Calculated properties

monoclinic Hf₄PtS₁₀ [C2/m] / vdW-DF-C09 / hole mass (harmonic mean over directions): 0.861 m_e
monoclinic Cs₂Ga₂As₂O [C2/m] / HISS+SOC (remark: doubtful) / hole mass (harmonic mean over directions): 0.578 m_e
orthorhombic BaMgBi₂O₅ [Immm] / TPSS / hole mass (harmonic mean over directions): 0.965 m_e
PbGe2F6 [C2/m] / OFR2 / hole mass (harmonic mean over directions): 1.392 m_e